Calculated properties

Compound	Space group	System	Theory	Remark	Result
FeC6N6H8O2	C2/m	Si substituting for N (next to 2 C), 1 in 12	HISS	doubtful	calculated maximum gap around the Fermi energy 2.116 eV
trigonal Bi2 K1 Rb1 Sn2	P3m1, no. 156	-	HSEsol	-	calculated E_LUMO − E_HOMO 0.167 eV
tetragonal Au1 Mo1 Zr2	P4/mmm, no. 123	-	hybrid DFT (HSE06)	-	average DOS within approximately ±0.4 eV of the Fermi level 0.621 states/eV per atom
A15 Nb3Pt	-	Pb replacing Nb (Pb_Nb), doped with 16.7% lead	DFT (r2SCAN)	-	average nearest-neighbor distance at the 14-coordinate dopant site 3.046 Å; lattice volume change on a per-atom basis 3.609 %
monoclinic Nb1 Ni1 P1 Zr1(010) surface	P21/m, no. 11	7.1-Å-thick slab	TM	doubtful: it includes the strain energy of another functional's geometry	specific surface energy 2.7 J/m²
Hf4ZrTiS2Se10	P1	-	r2SCAN+D3(BJ)	-	V/N 24 Å^3/atom
tetragonal Au1 Ba1 Sc1(100) surface	P4/nmm, no. 129	12.0-Å-thick slab	PET-OMAD-S (machine-learned potential)	-	specific surface energy 0.7 J/m²
orthorhombic N2 Pb1 S2	P212121, no. 19	neutral S on the Pb site (S_Pb), pure-element reservoirs, 40-atom supercell	r2SCAN+rVV10	-	defect formation enthalpy ΔHf 2.6 eV
monoclinic Nb2 Pd1 Se6	C2/m, no. 12	-	TASK	-	average DOS within approximately ±0.4 eV of the Fermi level 0.163 states/eV per atom
orthorhombic Ba1 Cd1 O2	Pnma, no. 62	-	optB88-vdW	-	calculated Eg 1.1 eV
tetragonal Al5 Co1 Cu3 Ni1(110) surface	P4mm, no. 99	4.1-Å-thick slab	DFT (r2SCAN)	doubtful	spin polarization around the Fermi energy -1.87 %
UPdSn	P63/mmc	neutral Sn vacancy, 36-atom cell, from the pure elements	DFT (LDA)	doubtful: it includes the strain energy of another functional's geometry	defect formation enthalpy ΔHf 2.5 eV
Au8 Pd2 Y1	-	thin film exposing the (100) face, slab thickness of about 7 Å, indexed in the ordered cell, Au atoms nearest the surface replaced with Cu	HISS	doubtful	average DOS within approximately ±0.2 eV of the Fermi level 0.311 states/eV per atom
monoclinic Mo2 S2 Se1 Te1	Cm, no. 8	two-dimensional crystal, 1-layer	rMGGAC	doubtful	orientationally averaged effective hole mass (harmonic average) 0.677 m0
monoclinic In1 N1 Sc2 Y1	P2/m, no. 10	W replacing Sc (W_Sc), sublattice concentration 1/12	SOGGA	doubtful: it includes the strain energy of another functional's geometry	substitutional energy 2.8 eV
cubic C1 Mg2 Sc6	Fm-3m, no. 225	N replacing C (N_C), sublattice concentration 1/4	hybrid DFT (HSE06)	-	substitutional energy -2.0 eV